| Crystal | Space group | Method | Lowest zone-center optical phonon frequency (negative if imaginary) [cm-1] |
|---|---|---|---|
| Ga4Al2N5P | Cm | SevenNet-l3i5 (machine-learned potential) | 112.7 |
| AgAlRhTi | I-4m2, No. 119 | vdW-DF-cx | 119.6 |